ordered SnS₁.₅Se₀.₅ (space group P3m1), point defect Br(S) (site 2 of 3), 16.7% Br doping, -1% biaxial strain in the (0001) plane / DFT-LDA / calculated ε(lowest unoccupied) − ε(highest occupied): 0.000 eV
Sc₂YN₃ (space group P4/mmm) / GGA-PBEsol / calculated ε(lowest unoccupied) − ε(highest occupied): 0.000 eV
ordered Cd₀.₅Hg₀.₅Se (space group P-4m2), point defect Al(Hg), 12.5% Al doping, +0.5% biaxial strain in the (001) plane / GGA-PBE / calculated ε(lowest unoccupied) − ε(highest occupied): 0.000 eV
Nb₃Ga₃N₈ (space group P-6), point defect In(Ga), site fraction 1/6 / GGA-PBE (remark: doubtful) / calculated ε(lowest unoccupied) − ε(highest occupied): 0.553 eV